Calculated properties

[PBEsol] Fe₇PtNi₆ [P4/mmm]: density of states within about 0.4 eV of the Fermi level = 0.810 states/eV per atom, spin polarisation near the Fermi level = -34.45 %, largest spin moment on one atom = 2.650 μB
[OFR2] PbRu₂O₆ [P3̄1m], point defect V_O×, 27-atom cell: theoretical gap between filled and empty levels = 0.000 eV
[optB86b-vdW] VRu₂Ni [P4/mmm]: density of states within about 0.4 eV of the Fermi level = 0.847 states/eV per atom
[r²SCAN] SrZnGa [Imm2], point defect V_Ga×, 24-atom cell, from the pure elements: defect formation energy = 1.60 eV
[optB88-vdW] Cu₂ZnSnS₄ (copper zinc tin sulfide) [I4̄], point defect Ir_Sn, 1 in 4 (remark: doubtful): net spin moment of the cell = 0.995 μB, largest spin moment on one atom = 0.450 μB
[PBEsol] TaRh₂ [I4₁/amd], (001) surface plane, 17.9 Å film: work function = 4.82 eV
[SG4] Mg₃Zr₄ [P6₃/m]: density of states within about 0.4 eV of the Fermi level = 0.879 states/eV per atom
[r²SCAN] InAl₂As₃ [P3m1]: theoretical widest gap near the Fermi level = 1.348 eV, theoretical gap between filled and empty levels = 1.348 eV